DFT results

At the binary-encounter-Bethe (BEB) theory on Hartree-Fock orbitals with an ωB97M-V threshold level, gaseous PMe2(SMe) (name: (methanethiolato)dimethylphosphine) (remark: not checked against measurements) shows a total electron-impact ionization cross section at 10 eV of 0.483 Å², a total electron-impact ionization cross section at 12 eV of 1.37 Å², a total electron-impact ionization cross section at 15 eV of 3.08 Å², a total electron-impact ionization cross section at 20 eV of 6.74 Å², a total electron-impact ionization cross section at 30 eV of 11.8 Å² and a total electron-impact ionization cross section at 50 eV of 15.7 Å².
At the binary-encounter-Bethe (BEB) theory on Hartree-Fock orbitals with an ωB97M-V threshold level, gaseous AuMe(N2) (name: (dinitrogen)(methyl)gold) (remark: not checked against measurements; Hartree-Fock's electronic state may differ from DFT's) shows a total electron-impact ionization cross section at 10 eV of 0.141 Å², a total electron-impact ionization cross section at 12 eV of 0.489 Å², a total electron-impact ionization cross section at 15 eV of 1.66 Å², a total electron-impact ionization cross section at 20 eV of 3.97 Å², a total electron-impact ionization cross section at 30 eV of 7.54 Å² and a total electron-impact ionization cross section at 50 eV of 10.6 Å².
At the binary-encounter-Bethe (BEB) theory on Hartree-Fock orbitals with an ωB97M-V threshold level, gaseous MoOF3 (name: trifluorooxomolybdenum) (remark: not checked against measurements; Hartree-Fock's electronic state may differ from DFT's) shows a total electron-impact ionization cross section at 10 eV of 0.00258 Å², a total electron-impact ionization cross section at 12 eV of 0.0761 Å², a total electron-impact ionization cross section at 15 eV of 0.183 Å², a total electron-impact ionization cross section at 20 eV of 0.813 Å², a total electron-impact ionization cross section at 30 eV of 3.09 Å² and a total electron-impact ionization cross section at 50 eV of 5.60 Å².
According to binary-encounter-Bethe (BEB) theory on Hartree-Fock orbitals with an ωB97M-V threshold, gaseous P(SiH3)2 (name: bis(silyl)phosphorus) (remark: not checked against measurements) has a total electron-impact ionization cross section at 10 eV of 0.245 Å², a total electron-impact ionization cross section at 12 eV of 0.980 Å², a total electron-impact ionization cross section at 15 eV of 2.78 Å², a total electron-impact ionization cross section at 20 eV of 6.01 Å², a total electron-impact ionization cross section at 30 eV of 10.2 Å² and a total electron-impact ionization cross section at 50 eV of 12.6 Å².
According to binary-encounter-Bethe (BEB) theory on Hartree-Fock orbitals with an ωB97M-V threshold, gaseous Ag(O2CH) (name: (formato)silver) (remark: not checked against measurements; Hartree-Fock's electronic state may differ from DFT's) has a total electron-impact ionization cross section at 10 eV of 0.0428 Å², a total electron-impact ionization cross section at 12 eV of 0.427 Å², a total electron-impact ionization cross section at 15 eV of 1.18 Å², a total electron-impact ionization cross section at 20 eV of 3.06 Å², a total electron-impact ionization cross section at 30 eV of 6.06 Å² and a total electron-impact ionization cross section at 50 eV of 8.86 Å².
At the binary-encounter-Bethe (BEB) theory on Hartree-Fock orbitals with an ωB97M-V threshold level, gaseous Zn(CF3) (name: (trifluoromethyl)zinc) (remark: not checked against measurements) shows a total electron-impact ionization cross section at 10 eV of 0.181 Å², a total electron-impact ionization cross section at 12 eV of 0.427 Å², a total electron-impact ionization cross section at 15 eV of 0.859 Å², a total electron-impact ionization cross section at 20 eV of 1.64 Å², a total electron-impact ionization cross section at 30 eV of 3.58 Å² and a total electron-impact ionization cross section at 50 eV of 5.79 Å².
According to binary-encounter-Bethe (BEB) theory on Hartree-Fock orbitals with an ωB97M-V threshold, gaseous In(SiMe3)Cl2 (name: dichloro(trimethylsilyl)indium) (remark: not checked against measurements) has a total electron-impact ionization cross section at 10 eV of 0.0879 Å², a total electron-impact ionization cross section at 12 eV of 0.503 Å², a total electron-impact ionization cross section at 15 eV of 2.76 Å², a total electron-impact ionization cross section at 20 eV of 7.81 Å², a total electron-impact ionization cross section at 30 eV of 14.6 Å² and a total electron-impact ionization cross section at 50 eV of 20.3 Å².
At the binary-encounter-Bethe (BEB) theory on Hartree-Fock orbitals with an ωB97M-V threshold level, gaseous InMe2(nBu) (name: butyldimethylindium) (remark: not checked against measurements) shows a total electron-impact ionization cross section at 10 eV of 0.324 Å², a total electron-impact ionization cross section at 12 eV of 0.999 Å², a total electron-impact ionization cross section at 15 eV of 2.80 Å², a total electron-impact ionization cross section at 20 eV of 7.52 Å², a total electron-impact ionization cross section at 30 eV of 14.2 Å² and a total electron-impact ionization cross section at 50 eV of 19.8 Å².